Simulation summary

gaseous Se(OH)(OiPr)⁻, doublet, anion of: hydroxo(isopropoxo)selenium by ωB97X-D3(BJ) => shortest Se-O distance (center to ligand) 1.984 Å, longest Se-O distance (center to ligand) 2.018 Å, O-Se-O angle 162 degrees